Computed values

Calculations on the etch step (*Ge)(*GeH)Ge(OH)2 + H2O(g) + NH3(g) → (*Ge)Ge(OH)3 + *GeH2 + NH3(g) (H2O breaking the Ge-Ge chain bond, with NH3 as the proton's relay; once the site has reacted with 1 H2O) on Ge(110) with a monolayer of H (one on each outermost Ge atom) (1.36 nm² cell) with HSE06-D3(BJ)//r2SCAN+rVV10 (remark: its k-points omit Γ, so the gap may be too wide) yield a lowest unoccupied level of the slab (after the step, with any gaseous product gone, relative to vacuum) of -3.00 eV.

With HSE06-D3(BJ)//r2SCAN+rVV10, we obtain for the reaction N-H* + SiH2(NMe2)2 → N-SiH2(NMe2)* + HNMe2 (first ligand exchange) on NH2/NH-terminated β-Si3N4(0001) (6.0 and 6.0 nm⁻², respectively) (1.50 nm² cell) a lowest unoccupied level of the slab (after the step, with any gaseous product gone, relative to vacuum) of -0.84 eV.

With HSE06-D3(BJ)//r2SCAN+rVV10, we obtain for the reaction O-H* + O-AlMe(OiPr)* → (O)2Al(OiPr)* + CH4 (later ligand exchange; following O-H* + AlMe2(OiPr) → O-AlMe(OiPr)* + CH4; the grafted Al is bonded to two O and one OH of the surface) on hydroxylated m-HfO2(001) (7.6 bridging OH nm⁻²) (1.06 nm² cell) a lowest unoccupied level of the slab (after the step, with any gaseous product gone, relative to vacuum) of -1.44 eV.

Calculations on the reaction O-Ta(NMe2)4* + NH2 → O-Ta(NMe2)3(NMeCH2)* + NH3 (hydrogen abstraction by a radical; following O-H* + Ta(NMe2)5 → O-Ta(NMe2)4* + HNMe2; the grafted Ta is bonded to one O of the surface) on hydroxylated α-cristobalite SiO2(101) (single silanols, 4.9 OH/nm²) (1.63 nm² cell) with HSE06-D3(BJ)//r2SCAN+rVV10 yield a lowest unoccupied level of the slab (after the step, with any gaseous product gone, relative to vacuum) of -1.59 eV.

With r2SCAN+rVV10, we obtain for the etch step (*Si)(*SiH)2Si• + SF6(g) → (*Si)(*SiH)2SiF + SF5(g) (the dangling bond taking F from SF6) on Si(110) with a monolayer of H (one on each outermost Si atom) (1.25 nm² cell) (remark: its k-points omit Γ, so the gap may be too wide) a lowest unoccupied level of the slab (after the step, with any gaseous product gone, relative to vacuum) of -3.37 eV.

With HSE06-D3(BJ)//r2SCAN+rVV10, we obtain for the etch step (*Ge)2(*SiH)Ge(OH) + H2O(g) + H2O(g) → (*Ge)(*SiH)Ge(OH)2 + *GeH + H2O(g) (H2O breaking the Ge-Ge back bond, with a second H2O as the proton's relay) on Si0.5Ge0.5(100)-(2×1), with one H on each dimer atom (1.22 nm² cell) (remark: its k-points omit Γ, so the gap may be too wide; one random arrangement of the alloy) a lowest unoccupied level of the slab (after the step, with any gaseous product gone, relative to vacuum) of -3.13 eV.

Calculations on the reaction O-H* + Sn(NMe2)4 → O-Sn(NMe2)3* + HNMe2 (first ligand exchange) on hydroxylated β-phase Ga2O3(010) surface, with terminal and bridging OH densities of 5.8 and 5.8 nm⁻² (1.37 nm² cell) with HSE06-D3(BJ)//r2SCAN+rVV10 yield a lowest unoccupied level of the slab (after the step, with any gaseous product gone, relative to vacuum) of -2.77 eV.